Simulation summary

When yttrium iron antimonide (YFe₄Sb₂) in P4₂/mnm, No. 136 is calculated with r2SCAN meta-GGA, the formation energy per atom is -0.19 eV per atom. When CsRb2NpF6 in C2/m is calculated with r2SCAN+U, the formation energy per atom is -3.37 eV per atom. When cesium neptunium zirconium selenide (Cs₃Np₂ZrSe₆) in C2/m, No. 12 is calculated with r2SCAN+rVV10, the formation energy per atom is -1.70 eV per atom. When La3Au7Si4 in C2/m is calculated with r2SCAN meta-GGA, the formation energy per atom is -0.64 eV per atom. We ran r2SCAN+rVV10 on C4H8AgN3S in P21/m and found that its formation energy per atom is -0.07 eV per atom. We ran r2SCAN+rVV10 on ordered InSe₀.₇₅S₀.₂₅ in Pmn2₁, No. 31 and found that its formation energy per atom is -0.53 eV per atom. We ran r2SCAN+U on cobalt iridium fluoride (CoIrF₆) in R3̄, No. 148 and found that its formation energy per atom is -1.94 eV per atom. When sodium protactinium telluride (Na₅PaTe₅) in C2/m, No. 12 is calculated with r2SCAN+rVV10, the formation energy per atom is -1.07 eV per atom. When C9H6AuClN3PS3 in P-1 is calculated with r2SCAN+rVV10, the formation energy per atom is 0.07 eV per atom. When C₁₄H₁₂N₂O₁₀Zn in P2₁/c, No. 14 is calculated with r2SCAN+rVV10, the formation energy per atom is -0.61 eV per atom. We ran r2SCAN meta-GGA on Ni3Cu in Pnma and found that its formation energy per atom is 0.06 eV per atom. When francium indium telluride (FrInTe) in Cmcm, No. 63 is calculated with r2SCAN+rVV10, the formation energy per atom is -0.79 eV per atom. When Li₄CoPoO₆ in C2, No. 5 is calculated with r2SCAN+U, the formation energy per atom is -1.68 eV per atom. When C₁₄H₁₈F₄I₂N₂S₂ in P1̄, No. 2 is calculated with r2SCAN+rVV10, the formation energy per atom is -0.24 eV per atom. When WNi₆Pd intermetallic in P4/mmm, No. 123 is calculated with r2SCAN meta-GGA, the formation energy per atom is 0.00 eV per atom. We ran r2SCAN+U on K2BiPuO6 in Fm-3m and found that its formation energy per atom is -2.06 eV per atom. When Mn₄Ni₁₅Pd intermetallic in P4/mmm, No. 123 is calculated with r2SCAN meta-GGA, the formation energy per atom is -0.15 eV per atom. When SrNiIn in C2/m is calculated with r2SCAN meta-GGA, the formation energy per atom is -0.33 eV per atom. We ran r2SCAN meta-GGA on NbFe₅Al₄ intermetallic in P4/mmm, No. 123 and found that its formation energy per atom is -0.16 eV per atom. When ScZrZnGa intermetallic in F4̄3m, No. 216 is calculated with r2SCAN meta-GGA, the formation energy per atom is -0.48 eV per atom. When samarium platinum germanide (SmPtGe) in Pmmn, No. 59 is calculated with r2SCAN meta-GGA, the formation energy per atom is -1.22 eV per atom. When scandium copper arsenide (ScCu₂As₂) in P3̄m1, No. 164 is calculated with r2SCAN meta-GGA, the formation energy per atom is -0.63 eV per atom. We ran r2SCAN meta-GGA on Y6C2TeSe3 in C2/m and found that its formation energy per atom is -1.51 eV per atom. We ran r2SCAN meta-GGA on HfCuIn intermetallic in Cmcm, No. 63 and found that its formation energy per atom is -0.20 eV per atom. We ran r2SCAN meta-GGA on lanthanum palladium aluminum silicide (La₂Pd₄AlSi₃) in P4̄m2, No. 115 and found that its formation energy per atom is -0.95 eV per atom. We ran r2SCAN meta-GGA on CaEuO(BO₃) in Pnma, No. 62 and found that its formation energy per atom is -3.12 eV per atom. We ran r2SCAN meta-GGA on Mg₂WRh₃ intermetallic in P4/mmm, No. 123 and found that its formation energy per atom is -0.35 eV per atom. We ran r2SCAN meta-GGA on francium thallium europium fluoride (Fr₂TlEuF₆) in Fm3̄m, No. 225 and found that its formation energy per atom is -3.11 eV per atom. When cesium potassium chromium hydride (Cs₂KCrH₆) in Fm3̄m, No. 225 is calculated with r2SCAN meta-GGA, the formation energy per atom is -0.30 eV per atom. We ran r2SCAN+rVV10 on Dy₂GeI₂ in P3̄m1, No. 164 and found that its formation energy per atom is -1.44 eV per atom. When Sc₅NbRu₆ intermetallic in Immm, No. 71 is calculated with r2SCAN meta-GGA, the formation energy per atom is -0.60 eV per atom. We ran r2SCAN+rVV10 on LaAgSeS in R-3m and found that its formation energy per atom is -1.56 eV per atom.